First-principles data

Calculations on an interstitial H atom (Hᵢ) in kesterite Cu₂ZnSiTe₄ with the study of a defect (r2SCAN, against HSE06's band edges) yield a ΔEf of the defect at midgap under optimal growth conditions for its formation of 1.60 eV.